First-principles data

| compound | space group | method | result |
|---|---|---|---|
| O$_6$Ta$_2$V | C2/m | DFT-HSE06 | ε$_∞$ 4.14; index of refraction (n) 2.03; double refraction 0.146; sub-bandgap reflectance 0.116; electronic polarisability 13.8 Å³ per formula unit |
| Ag$_3$CrFO$_4$ | P$\bar{4}$3m | DFT-HSE06 | ε$_∞$ 4.57; index of refraction (n) 2.14; double refraction 0.000; sub-bandgap reflectance 0.132; electronic polarisability 16.5 Å³ per formula unit |
| Al2SbP | I-42d | r2SCAN and r2SCAN+rVV10 | ε$_∞$ 9.05; ionic permittivity 1.83; index of refraction (n) 3.01; double refraction 0.003; sub-bandgap reflectance 0.251; electronic polarisability 17.0 Å³ per formula unit |
| F$_7$PaRb$_2$ | C2/c | DFT-HSE06 | ε$_∞$ 2.30; index of refraction (n) 1.52; double refraction 0.012; sub-bandgap reflectance 0.042; electronic polarisability 12.0 Å³ per formula unit |